Relaxed structures from a DFT study of Cr at the Σ3 (110) twist grain boundary in bcc Mo

They can include metastable forms and reference structures, such as a clean host or a free molecule. Learned potentials proposed many of the starting structures, and made any amorphous part.

A periodic cell (CrMo155, net moment 0.7 μB), relaxed in r2SCAN with the first 24 atoms held:
156
Lattice="7.7178 5.4573 0 -7.7178 5.4573 0 -1.2939 -1.0299 29.1011" pbc="T T T"
Mo -3.859 4.106 0.008
Mo 3.859 4.106 0.008
Mo -3.859 6.834 0.008
Mo 3.859 6.834 0.008
Mo -1.278 2.285 0.075
Mo 1.276 3.164 0.08
Mo -1.278 5.014 0.075
Mo 6.44 5.014 0.075
Mo -6.442 5.892 0.08
Mo 1.276 5.893 0.08
Mo -1.278 7.742 0.075
Mo 1.276 8.621 0.08
Mo -3.873 1.317 26.81
Mo 1.288 2.204 26.816
Mo -3.873 4.046 26.81
Mo 3.845 4.046 26.81
Mo -6.43 4.932 26.816
Mo 1.288 4.933 26.816
Mo -3.873 6.774 26.81
Mo 1.288 7.661 26.816
Mo -1.293 0.379 26.88
Mo -1.293 3.108 26.88
Mo -1.293 5.836 26.88
Mo -1.293 8.565 26.88
Mo 0 1.364 2.288
Mo 2.575 2.279 2.275
Mo -2.574 3.182 2.275
Mo 0 4.092 2.289
Mo -5.143 5.007 2.275
Mo 2.575 5.007 2.275
Mo -2.574 5.911 2.276
Mo 5.144 5.911 2.276
Mo 0 6.821 2.288
Mo 2.575 7.736 2.275
Mo -2.574 8.64 2.275
Mo 0 9.55 2.289
Mo -1.288 2.28 4.506
Mo 1.287 3.184 4.505
Mo -3.859 4.096 4.5
Mo 3.859 4.096 4.501
Mo -1.288 5.008 4.506
Mo 6.43 5.008 4.506
Mo -6.43 5.912 4.505
Mo 1.287 5.913 4.505
Mo -3.859 6.825 4.5
Mo 3.858 6.824 4.499
Mo -1.288 7.737 4.506
Mo 1.287 8.641 4.505
Mo -0.001 1.37 6.737
Mo 2.574 2.278 6.738
Mo -2.577 3.189 6.735
Mo -0.002 4.098 6.737
Mo -5.144 5.007 6.738
Mo 2.574 5.007 6.737
Mo -2.577 5.919 6.736
Mo 5.141 5.919 6.737
Mo -0.002 6.827 6.737
Mo 2.574 7.736 6.738
Mo -2.577 8.647 6.735
Mo -0.001 9.556 6.737
Mo -1.289 2.284 8.968
Mo 1.285 3.187 8.967
Mo -3.862 4.102 8.974
Mo 3.856 4.1 8.973
Mo -1.291 5.012 8.967
Mo 6.428 5.014 8.969
Mo -6.432 5.918 8.969
Mo 1.285 5.917 8.965
Mo -3.862 6.828 8.974
Mo 3.857 6.83 8.972
Mo -1.29 7.743 8.97
Mo 1.286 8.646 8.967
Mo 0.002 1.376 11.191
Mo 2.57 2.282 11.202
Mo -2.578 3.19 11.197
Mo -0.005 4.106 11.18
Mo -5.151 5.015 11.206
Mo 2.57 5.014 11.192
Mo -2.582 5.918 11.202
Mo 5.143 5.918 11.195
Mo -0.006 6.832 11.179
Mo 2.572 7.743 11.195
Mo -2.579 8.646 11.197
Mo 0.003 9.569 11.192
Mo -1.276 2.303 13.389
Mo 1.27 3.188 13.387
Mo -1.284 5.036 13.39
Mo 6.447 5.037 13.387
Mo 1.27 5.912 13.388
Mo -1.285 7.767 13.389
Mo 1.27 8.629 13.386
Mo -3.867 4.091 13.476
Mo 3.855 4.085 13.455
Mo -6.411 5.914 13.457
Mo -3.872 6.81 13.473
Mo 3.855 6.814 13.455
Mo 0.01 1.299 15.683
Mo -2.593 2.206 15.745
Mo -5.149 3.118 15.746
Mo 2.568 3.054 15.744
Mo -0.007 4.034 15.683
Mo -2.61 4.942 15.747
Mo 5.128 4.928 15.74
Mo 2.571 5.817 15.746
Mo -0.007 6.765 15.681
Mo -2.602 7.647 15.744
Mo 0.011 9.506 15.687
Cr -5.126 5.813 15.804
Mo -1.292 0.38 17.938
Mo 1.283 2.193 17.928
Mo -1.293 3.109 17.935
Mo -3.873 4.029 17.94
Mo 3.851 4.015 17.946
Mo -6.433 4.942 17.926
Mo 1.278 4.93 17.933
Mo -1.294 5.836 17.938
Mo -3.87 6.744 17.945
Mo 3.851 6.748 17.944
Mo 1.279 7.666 17.935
Mo -1.291 8.566 17.938
Mo -0.009 1.294 20.153
Mo -2.579 2.209 20.158
Mo -5.155 3.111 20.158
Mo 2.563 3.109 20.159
Mo -0.007 4.02 20.151
Mo -2.577 4.935 20.161
Mo 5.14 4.935 20.158
Mo -5.155 5.838 20.158
Mo 2.564 5.838 20.158
Mo -0.008 6.751 20.153
Mo -2.577 7.662 20.159
Mo -0.009 9.48 20.153
Mo -1.293 0.386 22.395
Mo -3.865 1.298 22.39
Mo 1.276 2.202 22.391
Mo -1.293 3.114 22.396
Mo -3.865 4.028 22.391
Mo 3.853 4.027 22.39
Mo -6.442 4.931 22.391
Mo 1.276 4.931 22.39
Mo -1.293 5.843 22.395
Mo -3.865 6.756 22.391
Mo 1.276 7.66 22.39
Mo -1.292 8.572 22.396
Mo -0.009 1.301 24.615
Mo -2.578 2.204 24.615
Mo -5.153 3.119 24.604
Mo 2.564 3.119 24.604
Mo -7.727 4.029 24.615
Mo -0.009 4.03 24.615
Mo -2.577 4.932 24.615
Mo 5.14 4.933 24.616
Mo -5.154 5.848 24.604
Mo 2.564 5.848 24.604
Mo -0.009 6.758 24.615
Mo -2.577 7.661 24.615

A periodic cell (CrMo155, net moment 0.7 μB), relaxed in r2SCAN with the first 24 atoms held:
156
Lattice="7.7178 5.4573 0 -7.7178 5.4573 0 -1.2939 -1.0299 29.1011" pbc="T T T"
Mo -3.859 4.106 0.008
Mo 3.859 4.106 0.008
Mo -3.859 6.834 0.008
Mo 3.859 6.834 0.008
Mo -1.278 2.285 0.075
Mo 1.276 3.164 0.08
Mo -1.278 5.014 0.075
Mo 6.44 5.014 0.075
Mo -6.442 5.892 0.08
Mo 1.276 5.893 0.08
Mo -1.278 7.742 0.075
Mo 1.276 8.621 0.08
Mo -3.873 1.317 26.81
Mo 1.288 2.204 26.816
Mo -3.873 4.046 26.81
Mo 3.845 4.046 26.81
Mo -6.43 4.932 26.816
Mo 1.288 4.933 26.816
Mo -3.873 6.774 26.81
Mo 1.288 7.661 26.816
Mo -1.293 0.379 26.88
Mo -1.293 3.108 26.88
Mo -1.293 5.836 26.88
Mo -1.293 8.565 26.88
Mo 0 1.363 2.288
Mo 2.574 2.278 2.275
Mo -2.574 3.182 2.275
Mo 0 4.092 2.288
Mo -5.144 5.007 2.275
Mo 2.574 5.007 2.275
Mo -2.574 5.91 2.275
Mo 5.144 5.911 2.275
Mo -0.001 6.82 2.288
Mo 2.574 7.735 2.275
Mo -2.574 8.639 2.275
Mo 0 9.549 2.288
Mo -1.289 2.278 4.506
Mo 1.287 3.183 4.505
Mo -3.86 4.095 4.5
Mo 3.858 4.095 4.5
Mo -1.289 5.007 4.506
Mo 6.429 5.008 4.506
Mo -6.431 5.911 4.504
Mo 1.287 5.911 4.505
Mo -3.86 6.824 4.5
Mo 3.858 6.824 4.5
Mo -1.288 7.736 4.506
Mo 1.287 8.64 4.505
Mo -0.002 1.369 6.737
Mo 2.574 2.276 6.738
Mo -2.578 3.188 6.735
Mo -0.002 4.096 6.736
Mo -5.145 5.005 6.738
Mo 2.573 5.006 6.739
Mo -2.578 5.916 6.735
Mo 5.14 5.917 6.736
Mo -0.003 6.825 6.736
Mo 2.573 7.734 6.737
Mo -2.578 8.645 6.736
Mo -0.002 9.554 6.737
Mo -1.291 2.282 8.967
Mo 1.283 3.187 8.967
Mo -3.863 4.099 8.973
Mo 3.856 4.099 8.973
Mo -1.292 5.011 8.968
Mo 6.426 5.011 8.968
Mo -6.434 5.915 8.968
Mo 1.284 5.915 8.966
Mo -3.863 6.827 8.972
Mo 3.857 6.83 8.975
Mo -1.292 7.738 8.969
Mo 1.282 8.641 8.968
Mo -0.007 1.376 11.184
Mo 2.571 2.282 11.194
Mo -2.571 3.199 11.204
Mo -0.01 4.104 11.184
Mo -5.148 5.011 11.195
Mo 2.568 5.012 11.194
Mo -2.57 5.907 11.207
Mo 5.141 5.919 11.199
Mo -0.013 6.819 11.19
Mo 2.569 7.739 11.198
Mo -2.576 8.642 11.197
Mo -0.006 9.557 11.185
Cr -1.261 5.037 13.332
Mo -1.285 2.34 13.39
Mo 1.26 3.193 13.385
Mo 6.435 5.035 13.387
Mo -6.446 5.913 13.391
Mo 1.249 5.898 13.383
Mo -3.845 6.8 13.447
Mo -1.285 7.735 13.388
Mo 1.267 8.633 13.386
Mo -3.845 4.094 13.451
Mo 3.854 4.085 13.452
Mo 3.855 6.815 13.451
Mo -0.006 1.311 15.678
Mo -2.591 2.202 15.744
Mo -5.14 3.099 15.744
Mo 2.569 3.092 15.744
Mo -0.016 4.043 15.658
Mo -2.554 4.933 15.677
Mo 5.128 4.935 15.742
Mo -5.135 5.822 15.747
Mo 2.569 5.823 15.742
Mo -0.011 6.761 15.658
Mo -2.591 7.676 15.746
Mo -0.006 9.497 15.678
Mo -1.29 0.382 17.94
Mo 1.277 2.21 17.935
Mo -1.291 3.114 17.93
Mo -3.859 4.021 17.94
Mo -6.437 4.937 17.937
Mo 1.274 4.937 17.93
Mo -1.293 5.838 17.926
Mo -3.857 6.742 17.939
Mo 3.852 6.748 17.949
Mo 1.278 7.665 17.935
Mo -1.289 8.567 17.937
Mo 3.851 4.022 17.951
Mo -0.007 1.297 20.153
Mo -2.575 2.209 20.159
Mo -5.151 3.113 20.158
Mo 2.566 3.11 20.156
Mo -0.008 4.026 20.151
Mo -2.575 4.937 20.157
Mo 5.142 4.937 20.161
Mo -5.152 5.84 20.158
Mo 2.564 5.842 20.16
Mo -0.007 6.753 20.152
Mo -2.575 7.665 20.159
Mo -0.006 9.481 20.154
Mo -1.292 0.387 22.397
Mo -3.864 1.3 22.391
Mo 1.277 2.204 22.39
Mo -1.292 3.116 22.396
Mo -3.864 4.029 22.39
Mo 3.853 4.029 22.391
Mo -6.44 4.932 22.389
Mo 1.277 4.932 22.39
Mo -1.292 5.844 22.396
Mo -3.864 6.757 22.39
Mo 1.277 7.661 22.391
Mo -1.291 8.573 22.396
Mo -0.008 1.301 24.615
Mo -2.577 2.205 24.616
Mo -5.153 3.12 24.604
Mo 2.565 3.12 24.604
Mo -7.726 4.031 24.616
Mo -0.008 4.031 24.615
Mo -2.577 4.934 24.614
Mo 5.141 4.933 24.615
Mo -5.153 5.848 24.604
Mo 2.565 5.848 24.605
Mo -0.008 6.759 24.615
Mo -2.577 7.662 24.615

A periodic cell (CrMo155), relaxed in r2SCAN with the first 24 atoms held:
156
Lattice="7.7178 5.4573 0 -7.7178 5.4573 0 -1.2939 -1.0299 29.1011" pbc="T T T"
Mo -3.859 4.106 0.008
Mo 3.859 4.106 0.008
Mo -3.859 6.834 0.008
Mo 3.859 6.834 0.008
Mo -1.278 2.285 0.075
Mo 1.276 3.164 0.08
Mo -1.278 5.014 0.075
Mo 6.44 5.014 0.075
Mo -6.442 5.892 0.08
Mo 1.276 5.893 0.08
Mo -1.278 7.742 0.075
Mo 1.276 8.621 0.08
Mo -3.873 1.317 26.81
Mo 1.288 2.204 26.816
Mo -3.873 4.046 26.81
Mo 3.845 4.046 26.81
Mo -6.43 4.932 26.816
Mo 1.288 4.933 26.816
Mo -3.873 6.774 26.81
Mo 1.288 7.661 26.816
Mo -1.293 0.379 26.88
Mo -1.293 3.108 26.88
Mo -1.293 5.836 26.88
Mo -1.293 8.565 26.88
Mo 0 1.36 2.289
Mo 2.575 2.275 2.275
Mo -2.573 3.179 2.276
Mo 0.001 4.089 2.288
Mo -5.142 5.004 2.276
Mo 2.575 5.004 2.276
Mo -2.573 5.908 2.275
Mo 5.145 5.907 2.275
Mo 0.001 6.818 2.289
Mo 2.575 7.732 2.275
Mo -2.573 8.636 2.276
Mo 0.001 9.546 2.288
Mo -1.286 2.273 4.506
Mo 1.289 3.177 4.506
Mo -3.858 4.089 4.5
Mo 3.86 4.09 4.501
Mo -1.287 5.002 4.507
Mo 6.431 5.002 4.507
Mo -6.429 5.906 4.505
Mo 1.289 5.906 4.506
Mo -3.858 6.818 4.501
Mo 3.86 6.818 4.501
Mo -1.287 7.73 4.506
Mo 1.289 8.634 4.506
Mo 0.001 1.36 6.737
Mo 2.576 2.268 6.738
Mo -2.575 3.18 6.738
Mo 0.001 4.088 6.737
Mo -5.141 4.997 6.738
Mo 2.576 4.997 6.739
Mo -2.574 5.909 6.737
Mo 5.143 5.908 6.736
Mo 0.001 6.817 6.738
Mo 2.577 7.726 6.738
Mo -2.575 8.637 6.737
Mo 0.001 9.546 6.737
Mo -1.286 2.27 8.968
Mo 1.288 3.174 8.968
Mo -3.857 4.087 8.973
Mo 3.858 4.085 8.975
Mo -1.286 5.001 8.97
Mo 6.432 5.001 8.969
Mo -6.429 5.903 8.967
Mo 1.289 5.904 8.968
Mo -3.858 6.815 8.975
Mo 3.859 6.815 8.974
Mo -1.285 7.73 8.969
Mo 1.29 8.634 8.969
Mo 0.011 1.352 11.193
Mo 2.568 2.259 11.202
Mo -2.574 3.174 11.193
Mo 0.003 4.085 11.184
Mo -5.155 5.009 11.213
Mo 2.571 4.994 11.202
Mo -2.573 5.904 11.196
Mo 5.146 5.901 11.195
Mo 0.004 6.821 11.188
Mo 2.572 7.731 11.198
Mo -2.573 8.632 11.2
Mo 0.007 9.555 11.188
Cr -6.459 5.891 13.335
Mo -1.264 2.273 13.379
Mo 1.282 3.115 13.394
Mo -3.869 4.085 13.445
Mo -1.272 5.011 13.386
Mo 6.474 5.028 13.378
Mo 1.28 5.889 13.393
Mo -1.27 7.749 13.383
Mo 1.284 8.661 13.395
Mo 3.857 4.07 13.454
Mo -3.888 6.788 13.451
Mo 3.861 6.802 13.453
Mo 0.012 1.31 15.647
Mo -2.578 2.223 15.737
Mo -5.139 3.099 15.75
Mo -0.001 4.042 15.674
Mo -2.594 4.951 15.739
Mo 5.14 4.95 15.734
Mo -5.182 5.842 15.671
Mo -0.004 6.773 15.677
Mo -2.593 7.671 15.736
Mo -0.005 9.504 15.668
Mo 2.583 3.12 15.755
Mo 2.581 5.84 15.752
Mo -1.286 0.392 17.93
Mo 1.281 2.214 17.927
Mo -1.287 3.118 17.933
Mo -3.869 4.04 17.936
Mo 3.859 4.033 17.949
Mo -6.436 4.949 17.923
Mo 1.279 4.948 17.94
Mo -1.291 5.849 17.935
Mo -3.867 6.76 17.94
Mo 3.859 6.759 17.95
Mo 1.278 7.676 17.938
Mo -1.289 8.578 17.935
Mo -0.005 1.303 20.15
Mo -2.575 2.219 20.156
Mo -5.152 3.121 20.157
Mo 2.566 3.12 20.158
Mo -0.006 4.032 20.152
Mo -2.575 4.945 20.158
Mo 5.145 4.944 20.16
Mo -5.153 5.849 20.155
Mo 2.566 5.848 20.16
Mo -0.007 6.763 20.154
Mo -2.577 7.673 20.157
Mo -0.006 9.491 20.151
Mo -1.291 0.393 22.395
Mo -3.863 1.306 22.39
Mo 1.277 2.209 22.389
Mo -1.291 3.121 22.396
Mo -3.864 4.035 22.39
Mo 3.855 4.034 22.39
Mo -6.44 4.938 22.389
Mo 1.277 4.937 22.39
Mo -1.292 5.85 22.395
Mo -3.864 6.763 22.389
Mo 1.278 7.667 22.389
Mo -1.291 8.579 22.398
Mo -0.008 1.304 24.615
Mo -2.577 2.208 24.614
Mo -5.153 3.123 24.604
Mo 2.565 3.123 24.604
Mo -7.726 4.033 24.614
Mo -0.008 4.033 24.614
Mo -2.577 4.936 24.614
Mo 5.141 4.936 24.615
Mo -5.153 5.851 24.604
Mo 2.565 5.851 24.604
Mo -0.008 6.761 24.616
Mo -2.577 7.665 24.615

A periodic cell (CrMo155), relaxed in r2SCAN with the first 24 atoms held:
156
Lattice="7.7178 5.4573 0 -7.7178 5.4573 0 -1.2939 -1.0299 29.1011" pbc="T T T"
Mo -3.859 4.106 0.008
Mo 3.859 4.106 0.008
Mo -3.859 6.834 0.008
Mo 3.859 6.834 0.008
Mo -1.278 2.285 0.075
Mo 1.276 3.164 0.08
Mo -1.278 5.014 0.075
Mo 6.44 5.014 0.075
Mo -6.442 5.892 0.08
Mo 1.276 5.893 0.08
Mo -1.278 7.742 0.075
Mo 1.276 8.621 0.08
Mo -3.873 1.317 26.81
Mo 1.288 2.204 26.816
Mo -3.873 4.046 26.81
Mo 3.845 4.046 26.81
Mo -6.43 4.932 26.816
Mo 1.288 4.933 26.816
Mo -3.873 6.774 26.81
Mo 1.288 7.661 26.816
Mo -1.293 0.379 26.88
Mo -1.293 3.108 26.88
Mo -1.293 5.836 26.88
Mo -1.293 8.565 26.88
Mo 0 1.36 2.289
Mo 2.575 2.275 2.275
Mo -2.574 3.178 2.276
Mo 0 4.089 2.288
Mo -5.143 5.004 2.276
Mo 2.575 5.004 2.276
Mo -2.574 5.907 2.275
Mo 5.144 5.907 2.275
Mo 0 6.817 2.289
Mo 2.575 7.732 2.276
Mo -2.574 8.636 2.276
Mo 0 9.546 2.289
Mo -1.288 2.273 4.506
Mo 1.288 3.177 4.506
Mo -3.859 4.089 4.501
Mo 3.859 4.089 4.5
Mo -1.288 5.001 4.507
Mo 6.43 5.001 4.506
Mo -6.43 5.905 4.505
Mo 1.287 5.905 4.506
Mo -3.859 6.818 4.501
Mo 3.859 6.818 4.501
Mo -1.288 7.73 4.507
Mo 1.288 8.634 4.506
Mo -0.001 1.36 6.737
Mo 2.575 2.268 6.737
Mo -2.577 3.179 6.737
Mo -0.001 4.088 6.738
Mo -5.143 4.996 6.739
Mo 2.574 4.996 6.739
Mo -2.576 5.907 6.737
Mo 5.141 5.908 6.736
Mo -0.001 6.816 6.738
Mo 2.575 7.725 6.738
Mo -2.576 8.636 6.737
Mo 0 9.545 6.737
Mo -1.289 2.271 8.968
Mo 1.285 3.175 8.969
Mo -3.859 4.088 8.976
Mo 3.856 4.086 8.972
Mo -1.29 4.999 8.972
Mo 6.429 4.999 8.967
Mo -6.43 5.904 8.966
Mo 1.286 5.903 8.969
Mo -3.86 6.815 8.975
Mo 3.858 6.816 8.974
Mo -1.29 7.727 8.969
Mo 1.286 8.63 8.971
Mo 0.001 1.357 11.181
Mo 2.572 2.269 11.197
Mo -2.575 3.177 11.205
Mo -0.006 4.087 11.19
Mo -5.142 4.997 11.203
Mo 2.57 4.998 11.197
Mo -2.574 5.899 11.208
Mo 5.141 5.901 11.192
Mo -0.008 6.807 11.194
Mo 2.574 7.728 11.2
Mo -2.578 8.629 11.194
Mo 0.001 9.545 11.181
Mo -1.272 2.273 13.379
Mo 1.269 3.167 13.395
Mo 6.445 5.011 13.382
Mo -6.435 5.888 13.397
Mo 1.267 5.887 13.392
Mo -1.274 7.751 13.384
Mo 1.283 8.615 13.395
Mo -3.843 4.08 13.487
Mo 3.859 4.074 13.457
Mo -1.316 5.009 13.461
Mo -3.861 6.8 13.467
Mo 3.861 6.805 13.459
Mo -0.005 1.321 15.68
Mo -2.579 2.269 15.738
Mo -0.035 4.061 15.683
Mo 5.136 4.953 15.74
Mo 2.581 5.844 15.748
Mo -0.013 6.765 15.688
Mo -2.578 7.64 15.738
Mo -0.001 9.504 15.681
Mo -5.127 3.125 15.754
Mo 2.582 3.107 15.751
Cr -2.601 4.953 15.795
Mo -5.109 5.828 15.755
Mo -1.29 0.398 17.931
Mo 1.282 2.219 17.932
Mo -1.293 3.133 17.93
Mo -3.849 4.041 17.936
Mo 3.861 4.029 17.942
Mo -6.435 4.95 17.937
Mo 1.281 4.947 17.936
Mo -1.298 5.841 17.92
Mo -3.854 6.754 17.942
Mo 3.86 6.766 17.946
Mo 1.282 7.678 17.939
Mo -1.289 8.576 17.935
Mo -0.006 1.308 20.15
Mo -2.573 2.22 20.158
Mo -5.149 3.123 20.159
Mo 2.57 3.12 20.157
Mo -0.004 4.036 20.151
Mo -2.572 4.948 20.158
Mo 5.145 4.947 20.158
Mo -5.149 5.849 20.157
Mo 2.569 5.849 20.157
Mo -0.004 6.763 20.153
Mo -2.571 7.674 20.157
Mo -0.005 9.492 20.152
Mo -1.29 0.394 22.395
Mo -3.862 1.307 22.39
Mo 1.279 2.21 22.389
Mo -1.29 3.123 22.396
Mo -3.862 4.035 22.391
Mo 3.856 4.035 22.39
Mo -6.439 4.939 22.39
Mo 1.279 4.938 22.389
Mo -1.29 5.851 22.397
Mo -3.862 6.764 22.391
Mo 1.279 7.667 22.388
Mo -1.29 8.579 22.396
Mo -0.007 1.305 24.615
Mo -2.576 2.208 24.614
Mo -5.152 3.123 24.604
Mo 2.566 3.123 24.604
Mo -7.725 4.033 24.614
Mo -0.007 4.034 24.614
Mo -2.576 4.937 24.615
Mo 5.142 4.937 24.614
Mo -5.152 5.852 24.604
Mo 2.566 5.852 24.604
Mo -0.007 6.762 24.615
Mo -2.576 7.666 24.614

A periodic cell (CrMo155), relaxed in r2SCAN with the first 24 atoms held:
156
Lattice="7.7178 5.4573 0 -7.7178 5.4573 0 -1.2939 -1.0299 29.1011" pbc="T T T"
Mo -3.859 4.106 0.008
Mo 3.859 4.106 0.008
Mo -3.859 6.834 0.008
Mo 3.859 6.834 0.008
Mo -1.278 2.285 0.075
Mo 1.276 3.164 0.08
Mo -1.278 5.014 0.075
Mo 6.44 5.014 0.075
Mo -6.442 5.892 0.08
Mo 1.276 5.893 0.08
Mo -1.278 7.742 0.075
Mo 1.276 8.621 0.08
Mo -3.873 1.317 26.81
Mo 1.288 2.204 26.816
Mo -3.873 4.046 26.81
Mo 3.845 4.046 26.81
Mo -6.43 4.932 26.816
Mo 1.288 4.933 26.816
Mo -3.873 6.774 26.81
Mo 1.288 7.661 26.816
Mo -1.293 0.379 26.88
Mo -1.293 3.108 26.88
Mo -1.293 5.836 26.88
Mo -1.293 8.565 26.88
Mo 0 1.361 2.289
Mo 2.575 2.276 2.276
Mo -2.574 3.18 2.275
Mo 0 4.09 2.289
Mo -5.143 5.005 2.275
Mo 2.575 5.005 2.275
Mo -2.574 5.908 2.275
Mo 5.144 5.908 2.276
Mo 0 6.819 2.288
Mo 2.575 7.733 2.276
Mo -2.574 8.637 2.275
Mo 0 9.547 2.289
Mo -1.288 2.275 4.506
Mo 1.287 3.179 4.505
Mo -3.859 4.091 4.501
Mo 3.859 4.091 4.501
Mo -1.288 5.003 4.506
Mo 6.43 5.004 4.506
Mo -6.43 5.908 4.505
Mo 1.288 5.907 4.505
Mo -3.859 6.821 4.5
Mo 3.859 6.82 4.501
Mo -1.287 7.733 4.506
Mo 1.288 8.637 4.505
Mo -0.001 1.363 6.739
Mo 2.574 2.27 6.738
Mo -2.576 3.182 6.735
Mo -0.002 4.089 6.737
Mo -5.143 5.001 6.737
Mo 2.573 4.998 6.739
Mo -2.576 5.911 6.735
Mo 5.143 5.913 6.737
Mo -0.001 6.82 6.735
Mo 2.575 7.729 6.736
Mo -2.575 8.642 6.737
Mo 0.001 9.551 6.737
Mo -1.276 2.265 8.985
Mo 1.279 3.168 8.974
Mo -3.86 4.091 8.967
Mo 3.857 4.091 8.972
Mo -1.288 5 8.964
Mo 6.436 5.015 8.975
Mo -6.444 5.917 8.983
Mo 1.285 5.905 8.964
Mo -3.864 6.82 8.969
Mo 3.861 6.82 8.969
Mo -1.288 7.735 8.965
Mo 1.285 8.639 8.963
Cr -0.002 1.365 11.168
Mo 2.547 2.265 11.184
Mo -2.565 3.17 11.183
Mo -0.002 4.066 11.171
Mo -5.157 5.011 11.183
Mo 2.57 4.999 11.186
Mo -2.576 5.907 11.186
Mo 5.166 5.916 11.184
Mo -0.002 6.821 11.174
Mo 2.572 7.731 11.186
Mo -2.575 8.639 11.185
Mo -0.002 9.576 11.17
Mo -1.262 2.285 13.345
Mo -6.457 5.902 13.35
Mo 1.268 3.155 13.362
Mo -3.86 4.077 13.443
Mo 3.857 4.077 13.44
Mo -1.278 5.014 13.374
Mo 6.448 5.032 13.357
Mo 1.274 5.894 13.377
Mo -3.865 6.804 13.441
Mo 3.862 6.808 13.441
Mo -1.277 7.752 13.373
Mo 1.276 8.631 13.378
Mo -0.004 1.314 15.666
Mo -2.579 2.217 15.727
Mo -5.139 3.103 15.743
Mo 2.574 3.107 15.738
Mo -0.004 4.041 15.667
Mo -2.588 4.948 15.736
Mo 5.135 4.945 15.73
Mo -5.148 5.835 15.733
Mo 2.578 5.835 15.742
Mo -0.004 6.771 15.671
Mo -2.587 7.673 15.735
Mo -0.004 9.502 15.668
Mo -1.289 0.389 17.932
Mo 1.279 2.215 17.932
Mo -1.289 3.118 17.932
Mo -3.862 4.028 17.943
Mo 3.856 4.028 17.944
Mo -6.438 4.944 17.932
Mo 1.28 4.944 17.934
Mo -1.289 5.846 17.934
Mo -3.864 6.758 17.944
Mo 3.857 6.756 17.944
Mo 1.279 7.673 17.935
Mo -1.289 8.575 17.934
Mo -0.006 1.302 20.151
Mo -2.575 2.214 20.158
Mo -5.151 3.117 20.158
Mo 2.566 3.118 20.158
Mo -0.006 4.03 20.152
Mo -2.575 4.943 20.158
Mo 5.143 4.943 20.158
Mo -5.152 5.846 20.157
Mo 2.567 5.846 20.158
Mo -0.006 6.759 20.152
Mo -2.575 7.672 20.158
Mo -0.006 9.488 20.152
Mo -1.291 0.391 22.396
Mo -3.863 1.304 22.39
Mo 1.278 2.207 22.39
Mo -1.291 3.12 22.396
Mo -3.863 4.033 22.39
Mo 3.854 4.033 22.39
Mo -6.44 4.936 22.39
Mo 1.278 4.936 22.39
Mo -1.291 5.848 22.396
Mo -3.863 6.761 22.39
Mo 1.278 7.665 22.39
Mo -1.291 8.577 22.396
Mo -0.008 1.304 24.615
Mo -2.576 2.207 24.615
Mo -5.153 3.122 24.604
Mo 2.565 3.122 24.604
Mo -7.726 4.032 24.615
Mo -0.008 4.032 24.615
Mo -2.576 4.935 24.615
Mo 5.141 4.935 24.615
Mo -5.153 5.851 24.604
Mo 2.565 5.851 24.604
Mo -0.008 6.761 24.615
Mo -2.577 7.664 24.615
